{"compound": "trigonal Li₃PdH₄", "space_group": "#164", "method": "DFT-PBEsol", "volume [Å3/atom]": 8.2}
{"compound": "trigonal YGaI", "space_group": "#164", "method": "r2SCAN+rVV10", "volume [Å3/atom]": 28.6}
{"compound": "monoclinic ordered Hf₁.₅Ti₀.₅NCl₂", "space_group": "#6", "method": "r2SCAN+rVV10", "flat-surface absorptance averaged over the solar spectrum [%]": 52, "plasmonic quality factor −ε_1/ε_2 at 633 nm": 0.00, "power reflection coefficient at 633 nm [%]": 47, "reflectivity difference ΔR between polarisations at λ = 633 nm [points]": 23}
{"compound": "hexagonal Th₂Re₃Al", "space_group": "#194", "method": "r2SCAN with the coupling to phonons", "electronic heat capacity coefficient γ_el (r2SCAN functional) [mJ/(mol K²)]": 16.24}
{"compound": "trigonal ordered GaSe₀.₇₅S₀.₂₅", "space_group": "#156", "method": "r2SCAN+D4", "calculated band gap E_g [eV]": 1.38}
{"compound": "rhombohedral cesium beryllium borate fluoride", "space_group": "#155", "system": "temperature: 300", "method": "Boltzmann equation in r2SCAN", "r²SCAN-calculated mean κ_ph at 300 K [W/m-K]": 3.29, "worst-direction phonon thermal conductivity k_ph at 300 K (Boltzmann transport, r2SCAN) [W/m-K]": 1.38, "ratio of maximum to minimum directional lattice thermal conductivity at 300 K from the Boltzmann transport equation with the r2SCAN functional": 3.06, "average relative linewidth ⟨Γ/ω⟩ at 300 K from the r2SCAN phonon Boltzmann equation [%]": 3.8, "relative coherence contribution to the lattice thermal conductivity at 300 K (BTE, r2SCAN) [%]": 7}
{"compound": "monoclinic LiBeN", "space_group": "#14", "method": "DFT-HSE06", "calculated minimum direct energy gap [eV]": 4.43}
{"compound": "hexagonal CaMgPd", "space_group": "#189", "method": "phonons alone in r2SCAN, at 300 K", "electron MFP at 300 K from r²SCAN [nm]": 20.7}
{"compound": "rhombohedral Sc₅N₄S", "space_group": "#166", "method": "DFT-PBEsol", "phonon-limited electrical resistivity at 300 K in the lowest-resistivity direction [uOhm cm]": 19.75, "maximum-to-minimum directional resistivity ratio": 2.78, "phonon-limited electrical resistivity at 77 K from the Ziman formula [uOhm cm]": 1.00, "phonon-limited temperature coefficient of resistivity α (300 K) [% per K]": 0.49, "Drude relaxation time at 300 K [fs]": 16.1, "ħω_p (PBEsol) [eV]": 3.47}
{"compound": "hexagonal LiB₃", "space_group": "#191", "method": "DFT-r2SCAN", "heat of formation [eV per atom]": -0.23}
{"compound": "tetragonal LiTlTe", "space_group": "#129", "method": "r2SCAN+rVV10", "percentage of the positive CTE contribution offset by negative-Grüneisen modes at 300 K (r2SCAN) [%]": 3}
{"compound": "tetragonal AgZn₂InSe₄", "space_group": "#121", "method": "DFT-HSE06", "calculated minimum direct energy gap [eV]": 1.49}
{"compound": "rhombohedral lutetium oxide chloride", "space_group": "#166", "method": "r2SCAN+rVV10", "calculated minimum direct energy gap [eV]": 5.31}
{"compound": "monoclinic NbBrCl₃", "space_group": "#12", "method": "r2SCAN+rVV10", "calculated band gap E_g [eV]": 1.25}
{"compound": "spinel CdSc₂Se₄", "system": "temperature: 300, grain: 50", "method": "Boltzmann equation in PET-MAD, on a structure that the potential relaxed and DFT didn't", "relative weight of the Wigner coherence term in κ_lat at 300 K (BTE with an ML interatomic potential) [%]": 5, "Γ_4ph/Γ_total of heat-carrying modes (300 K, BTE, ML potential) [%]": 8, "MFP below which phonons contribute 50% of κ_lat at 300 K (ML potential, BTE) [nm]": 74.1, "direction-averaged κ_L for 50 nm grains at 300 K from the phonon BTE with an MLIP [W/m-K]": 2.26}
{"compound": "BaLa2O4", "space_group": "Fd-3m", "method": "a learned potential, quasi-harmonic to first order, on a structure that the potential relaxed and DFT didn't", "thermal expansion coefficient along the c axis at 300 K from a machine-learned potential [×10⁻⁶ K⁻¹]": 6.4}
{"compound": "hexagonal Pd₂AgH₂", "space_group": "#194", "method": "DFT-r2SCAN", "heat of formation [eV per atom]": -0.07}
{"compound": "rhombohedral ordered Ga₀.₅Al₀.₅P", "space_group": "#160", "method": "DFT-r2SCAN", "calculated Kane energy at the minimum direct band gap [eV]": 6.83}
{"compound": "Ho2ZnTiO6", "space_group": "P21/m", "method": "r2SCAN, of the electrons alone, at long wavelengths", "refraction index": 2.211, "optical anisotropy Δn": 0.089}
{"compound": "Pd5InSi", "space_group": "P4/mmm", "method": "DFT-PBEsol", "electron-phonon resistivity at 300 K [uOhm cm]": 8.0}
{"compound": "In5Sn3", "space_group": "Cmcm", "method": "DFT-r2SCAN", "signed spin polarisation of the current (majority +, minority −) [%]": 0.0, "minimum plasma energy ħω_p over all directions [eV]": 1.37, "largest principal plasma frequency [eV]": 4.64, "product of bulk resistivity and electron mean free path [10⁻¹⁶ Ω m²]": 30.0, "best-axis ρλ product [10⁻¹⁶ Ω m²]": 21.3, "resistivity–mean free path product along the least favorable axis [10⁻¹⁶ Ω m²]": 143.1}
{"compound": "monoclinic Li₃MoF₅", "space_group": "#8", "method": "r2SCAN+U", "calculated minimum direct energy gap [eV]": 3.62}
{"compound": "Rb3TbF6", "space_group": "P21/c", "method": "DFT-r2SCAN", "remark": "4f moments left out", "magnetization M [μB per atom]": 0.00}
{"compound": "triclinic Sb(SO₄)Cl", "space_group": "#2", "method": "r2SCAN+rVV10", "volume [Å3/atom]": 15.9}
{"compound": "trigonal V₂WRu₂Si", "space_group": "#164", "method": "DFT-r2SCAN", "magnetization M [μB per atom]": 0.00}
{"compound": "monoclinic potassium aluminum tetrafluoride", "space_group": "#8", "system": "treated as non-magnetic", "method": "DFT-r2SCAN", "heat of formation [eV per atom]": -3.63}
{"compound": "Na2HfH6", "space_group": "P-62m", "method": "DFT-r2SCAN", "mass density [g cm⁻³]": 4.35, "energy relative to competing phases [meV per atom]": -121, "E_coh [eV per atom]": 2.94}
{"compound": "hexagonal YRh₄B", "space_group": "#191", "method": "DFT-r2SCAN", "mass density [g cm⁻³]": 9.43, "energy relative to competing phases [meV per atom]": 119, "E_coh [eV per atom]": 5.92, "total DOS at the Fermi energy [per eV per atom]": 0.85}
{"compound": "CaMg4Pd", "space_group": "Pmma", "method": "DFT-r2SCAN", "magnetization M [μB per atom]": 0.00}
{"compound": "orthorhombic GaZrF₇", "space_group": "#67", "method": "DFT-r2SCAN", "mass density [g cm⁻³]": 4.54, "energy relative to competing phases [meV per atom]": 28, "E_coh [eV per atom]": 5.14}
{"compound": "tetragonal CaRe₂Si₂", "space_group": "#139", "method": "DFT-PBEsol", "magnetization M [μB per atom]": 0.00}
{"compound": "triclinic K₃CuW₂O₈", "space_group": "#2", "system": "element: O", "method": "r2SCAN, with a core hole", "average O 1s binding energy (core-hole method) [eV]": 530.46, "site-to-site spread in O 1s binding energy (max − min) [eV]": 0.79}